MS2 gives TiWRh₂ (space group P4/mmm, No. 123) a ΔH_f of -0.42 eV atom⁻¹.

DFT (LDA) predicts that ScLuAl2O6 (space group I-42m) has a ΔH_f of -3.55 eV atom⁻¹.

PET-OMat-S (machine-learned potential) gives Ga₃V₃N₈ (space group P6̄, No. 174) a ΔH_f of -0.48 eV atom⁻¹.

DFT-PBE gives AuCu3Sn4 (space group C2/m) (remark: doubtful: it includes the strain energy of another functional's geometry) a ΔH_f of -0.06 eV atom⁻¹.

DFT-PBE predicts that LuScMn12P7 (space group Pm) has a ΔH_f of -0.73 eV atom⁻¹.

PET-MAD-S 1.6 (machine-learned potential) predicts that ordered ScAl₀.₅Ga₀.₅P₂ (space group P4/mmm, No. 123) has a ΔH_f of -0.85 eV atom⁻¹.

DFT-PBE predicts that CoNi₃B₂ (space group Fmm2, No. 42) has a ΔH_f of -0.26 eV atom⁻¹.

PBE+U gives La8Ni2V2O17 (space group C2) a ΔH_f of -3.25 eV atom⁻¹.